Crystal, Symmetry, Theory, Remark, Formation energy [eV per atom]
CuSc2AlO5, P3m1, r2SCAN+rVV10, -, -2.84
SrMg2Cu, Cmcm, PET-OMat-S (machine-learned potential), -, -0.11
Co1 Pd1 Ru2, P4/mmm, WC, doubtful: it includes the strain energy of another functional's geometry, 0.20
Cl6 Pt1 Ra1, R-3m, DFT-PBEsol, -, -1.29
Co2 Mn2 Ti1 Zr1, Pc, DFT (r2SCAN), doubtful: it includes the strain energy of another functional's geometry, -0.14
FeZn2Al3Ga3, P-62m, DFT (LDA), doubtful: it includes the strain energy of another functional's geometry, -0.08
CoNi3Se4, P-43m, DFT-PBEsol, -, -0.28
Ag1 Mo1, Pm-3m, DFT-PBEsol, -, 0.92